DFT results

Compound, Space group, System, Functional, Defect formation enthalpy ΔHf [eV]
HfPtSi (hafnium platinum silicide), Pnma, "neutral V_Hf defect, Hf-rich regime", r2SCAN meta-GGA, 3.62